Calculated properties

With r²SCAN, we obtain for MoW2Nb in #10 a shortest distance from Mo to its first shell of neighbours of 2.757 Å and a longest distance from Mo to its first shell of neighbours of 2.766 Å.
Calculations on AlMo2WN4 in #8 with GGA-PBE yield a shortest distance from Mo to its first shell of neighbours of 1.997 Å and a longest distance from Mo to its first shell of neighbours of 2.115 Å.
With PBE+D3(BJ), we obtain for MoWS2Se2 in #6 a shortest distance from Mo to its first shell of neighbours of 2.401 Å and a longest distance from Mo to its first shell of neighbours of 2.531 Å.